Crystal, Space group, Functional, Modulus of elasticity in shear [GPa], Elastic modulus (E) [GPa]
perovskite ZnGeO3, "Pnma, No. 62", DFT-r2SCAN, 117, 302
Ti16C8BiAs7, P-6m2, DFT-r2SCAN, 79, 207
LaMnGe2, P21/m, DFT-r2SCAN, 28, 75
SrPd4P3, "P4/mmm, No. 123", DFT-r2SCAN, 47, 125
ordered Mg0.8Zn0.2O, "C2/m, No. 12", r2SCAN+rVV10, 122, 298
Be3As2, Ia-3, r2SCAN+rVV10, 65, 155
ordered Cd0.8Zn0.2Te, "I-4, No. 82", r2SCAN+rVV10, 15, 41
Li3SrMnN3, "R-3, No. 148", DFT-r2SCAN, 65, 155